DFT results

Calculations on N at the Rh/TiN coincidence interface (Rh(111) ∥ TiN(111), N-terminated) (solute coverage 1 atom per 1.00 nm², 16:13 coincidence cell, 13.9° rotation, TiN strained -0.4% and -0.4%) with r²SCAN (remark: not checked against measurements; an idealized interface, with no sites tried inside the TiN; the host has moments that may be an artifact) yield a free-surface segregation energy from an interstitial site in bulk Rh (negative if bound) (solute on the TiN fracture surface) of -0.99 eV. Calculations on C at the fcc Rh Σ5 (310)[001] symmetric tilt GB (1 solute atom per 0.91 nm²) with r²SCAN (remark: not checked against measurements) yield a free-surface segregation energy from an interstitial site in bulk Rh (negative if bound) (solute at its most stable site on either fracture surface) of -1.41 eV. Calculations on C at the Rh(111)/3C-SiC(111) coincidence interface with Si-terminated SiC (solute coverage 1 atom per 0.75 nm², 4:3 coincidence cell, 30° rotation, SiC strained 0.7% and 0.7%) with r²SCAN (remark: not checked against measurements; an idealized interface, with no sites tried inside the SiC; the conductor would break within itself first; includes a transfer of charge that parted faces wouldn't have) yield a free-surface segregation energy from an interstitial site in bulk Rh (negative if bound) (solute on the SiC fracture surface) of -0.39 eV.